First-principles data

The (010) surface of Nb2WMo3 (Cmmm) (20.2 Å film) was studied in vdW-DF3-opt2 (remark: doubtful: it includes the strain energy of another functional's geometry), where its surface energy equals 3.08 J/m2.

Within EAM (force field), CoPtCu$_{2}$ (I4/mmm) is found to have a bulk modulus of 178 GPa.

Within r2SCAN, a neutral missing Ba atom (next to 6 As and 8 Pd) in Ba$_{2}$Pd$_{3}$As$_{3}$ (Immm) (cell size N$_{atoms}$ = 32) is found to have a density of states within about 0.4 eV of the Fermi level of 0.429 states/eV per atom.

Rb replacing Ba in Ba$_{2}$LaNbO$_{6}$ (C2/m) (1 in every 6 substituted) was studied in r2SCAN, where its net spin moment of the cell equals 1 μB and its largest spin moment on one atom equals 0.150 μB.

Within MS-B86bl, Fe replacing vanadium in LiVSe$_{2}$ (R3m) (1 in every 7 substituted) (remark: doubtful: it includes the strain energy of another functional's geometry) is found to have a substitution energy of 1.55 eV.

Within r2SCAN, a (010) slab of Ag$_{3}$Cd$_{2}$BiO$_{6}$ (C2/m) (10.1 Å thick film) is found to have a surface energy of 0.63 J/m2.

Within r2SCAN, neutral Y on the Cu site in CaYCu$_{2}$Ge$_{2}$ (P$\bar{3}$m1) (cell size N$_{atoms}$ = 24) is found to have a mean outward shift of the defect site's first shell of neighbours of 0.077 Å and a largest shift of a host atom of 0.386 Å.

Within HSE06, Y$_{2}$Cu$_{3}$GaGe$_{4}$ (C222) is found to have a density of states within about 0.4 eV of the Fermi level of 0.155 states/eV per atom.

Pb substituting for Ag in Ag2O3 (Fdd2) (1 in 12) was studied in r2SCAN, where its lattice constant a equals 10.62 Å, its lattice constant b equals 13.07 Å, its lattice constant c equals 3.660 Å, its mean distance from the doped site to its 4 nearest neighbours equals 2.175 Å and its change in volume per atom equals 1.529 %.

ordered Mg$_{0.5}$Cd$_{0.5}$Te (Pmc2$_{1}$) was studied in HSE06+SOC, where its calculated widest gap near the Fermi level equals 2.124 eV and its calculated gap between filled and empty levels equals 2.124 eV.

Within PBEsol, the (100) surface of Ti2TaGe2 (P4/mbm) (10.2 Å film) is found to have a density of states within about 0.2 eV of the Fermi level of 0.874 states/eV per atom.

LiBaBi (P4/nmm) was studied in PET-OMAD-S (machine-learned potential), where its formation energy equals -0.88 eV/atom.